When the adsorbed product of the step O-H* + ZnEt2 → O-ZnEt* + C2H6 on hydroxylated m-ZrO₂(1̄11) surface with terminal OH, bridging OH and H₂O coverages of 2.3, 2.3 and 2.3 nm⁻² (areal coverage of 0.75 per square nanometer) is calculated with r2SCAN on r2SCAN+rVV10 geometries (remark: the product may have lower forms), the adsorbate-induced vacuum level shift relative to the adsorbate-free surface is 0.06 eV.